Computed values

Bi2RuNaO6 [R3, rhombohedral], Se incorporated on the O sublattice (3-fold site), on 1 of 18 sublattice sites
functional: BLYP
remark: doubtful: it includes the strain energy of another functional's geometry
substitution energy: 2.84 eV

RuAlGa [Fdd2]
functional: WC
remark: doubtful: it includes the strain energy of another functional's geometry
energy of formation: -0.56 eV per atom

PbCdSnS3 [P3m1], (11-20) surface, 8.1 Å film
functional: r2SCAN
calculated smallest direct gap: 1.887 eV

AgCu8Au9 [C2/m, monoclinic], intermediate pair
functional: MACE-MPA-0 (machine-learned potential)
interaction energy of the pair (negative for attraction): -0.058 eV

YTaN2 [R-3m]
functional: N12
remark: doubtful: it includes the strain energy of another functional's geometry
energy of formation: -1.27 eV per atom

Sn3Ba4Ge9 [Cm, monoclinic]
functional: PBEsol
energy of formation: -0.41 eV per atom

(100) GaIn2Te3 surface [C2/m, monoclinic], d_slab = 6.4 Å
functional: r2SCAN
mean distance to the nearest neighbour: 2.911 Å
distance between the film's outermost nuclei: 4.615 Å
shortest distance between two atoms: 2.780 Å

PtCoB2 [C2/m, monoclinic]
functional: PET-OMat-S (machine-learned potential)
energy of formation: -0.07 eV per atom

Ta2CdZn3N6 [C2, monoclinic]
functional: PET-OMAD-S (machine-learned potential)
elastic Debye temperature: 251.2 K

ZrSnS3Se [C2/m], neutral Zr vacancy, 24-atom cell
functional: HSE06
calculated widest gap near the Fermi level: 0.756 eV
calculated gap between filled and empty levels: 0.756 eV

(100) ZnMg3O4 surface [Imm2, orthorhombic], d_slab = 8.7 Å
functional: rigid-ion Morse (force field)
surface energy: 1.16 J/m²

Ni5Ir2Mn2 [C2/m, monoclinic]
functional: MACE-MPA-0 (machine-learned potential)
shear modulus (Hill average): 96.67 GPa
Young's modulus (Hill average): 248.5 GPa
highest zone-centre vibration of the computed cell: 235.5 cm⁻¹
Poisson's ratio (Hill average): 0.285
longitudinal speed of sound in a polycrystal: 5.206 km/s
transverse speed of sound in a polycrystal: 2.853 km/s

TlCs2Sb [Imm2, orthorhombic]
functional: PET-MAD-S 1.6 (machine-learned potential)
shear modulus (Hill average): 8.42 GPa
Young's modulus (Hill average): 20.82 GPa
Poisson's ratio (Hill average): 0.236
longitudinal speed of sound in a polycrystal: 2.103 km/s
transverse speed of sound in a polycrystal: 1.236 km/s
elastic Debye temperature: 115.0 K

Ta2PtTe3Se3 [Cm, monoclinic]
functional: SevenNet-0 (machine-learned potential)
remark: doubtful: it includes the strain energy of another functional's geometry
energy of formation: -0.55 eV per atom

ScY4As5 [I4/m, tetragonal]
functional: r2SCAN+SOC
density of states within about 0.2 eV of the Fermi level: 0.086 states/eV per atom

Al5Cu2Ag [Cm, monoclinic], neutral Cu vacancy defect (next to 2 Ag, 5 Al and 5 Cu), 24-atom supercell
functional: PBEsol
density of states within about 0.4 eV of the Fermi level: 0.312 states/eV per atom

MoScO4F [C2/m, monoclinic]
functional: r2SCAN+D3(BJ)
remark: doubtful: it relaxed to a cell whose proportions differ from the given one's by over 8%
volume: 16.1 Å³ per atom

Mg3S2Te [Cm, monoclinic]
functional: HSE06
density: 2.825 g/cm³
mean distance to the nearest neighbour: 2.503 Å
lattice constant a: 7.235 Å
lattice constant b: 12.57 Å
lattice constant c: 7.247 Å
β of the conventional cell: 109.2 °

Sn3Se4S2 [Cm]
functional: MACE-MPA-0+D3(BJ) (machine-learned potential)
bulk modulus: 30 GPa

(11-20) CrAuTe2 surface [R-3m, rhombohedral], d_slab = 3.9 Å
functional: r2SCAN+rVV10
net moment: 0.75 μB per atom

Ti2PBi [P63/mmc, hexagonal], S incorporated on the P sublattice, on 1 of 8 sublattice sites
functional: HSE06
density of states within about 0.4 eV of the Fermi level: 0.328 states/eV per atom

(100) FeCd4OSe4 surface [I-4, tetragonal], d_slab = 4.5 Å
functional: PBEsol
density of states within about 0.2 eV of the Fermi level: 0.124 states/eV per atom
spin polarisation near the Fermi level: -28.58 %
largest spin moment on one atom: 3.344 μB

InAsO4 [Cmcm, orthorhombic], Pb incorporated on the In sublattice, on 1 of 8 sublattice sites
functional: MS-PBEl
net spin moment of the cell: 0.926 μB
largest spin moment on one atom: 0.261 μB

wolframite-type ScTaO4 [P2/c]
functional: OFR2
calculated widest gap near the Fermi level: 4.195 eV
calculated gap between filled and empty levels: 4.195 eV

(110) PdPt4Ti5 surface [P4/mmm, tetragonal], d_slab = 7.9 Å
functional: r2SCAN
surface energy: 2.13 J/m²

PdIr2Ti3 [P4/mmm, tetragonal], neutral antisite Pd on the Ir sublattice, 24-atom supercell
functional: r2SCAN
density of states within about 0.4 eV of the Fermi level: 0.990 states/eV per atom

GaAuZr, (110)-cut slab, with a thickness of about 13 Å
functional: HSE06
calculated band gap: 0.00 eV

Ru2MnTa3, (110)-cut slab, ~9 Å thick, outermost Mn replaced by V
functional: HSE06
calculated band gap: 0.00 eV

AlIn2VO6 [R3, rhombohedral], neutral In vacancy defect (site 2 of 2), 40-atom supercell
functional: PBEsol
density of states within about 0.4 eV of the Fermi level: 0.290 states/eV per atom
spin polarisation near the Fermi level: 98.90 %
net spin moment of the cell: 5 μB
largest spin moment on one atom: 1.306 μB

LuGe2TaO8 [I-4], N substituting for O (site 2 of 2), 1 in 16
functional: LMBJ
net spin moment of the cell: 1 μB
largest spin moment on one atom: 0.611 μB

NiCoFe, (001)-cut slab, slab thickness of about 11 Å, indexed in the ordered cell, Fe atoms nearest the surface replaced with Mn
functional: HISS
remark: doubtful: the cells may be in different spin or electronic states, so their differences needn't come from the stated change
work function: 3.64 eV

ScUS3 [Cmcm, orthorhombic], Sb incorporated on the S sublattice (site 1 of 2), 16.7% Sb substitution
functional: PBEsol
density of states within about 0.4 eV of the Fermi level: 1.262 states/eV per atom
spin polarisation near the Fermi level: 74.18 %
net spin moment of the cell: 4.489 μB
largest spin moment on one atom: 1.889 μB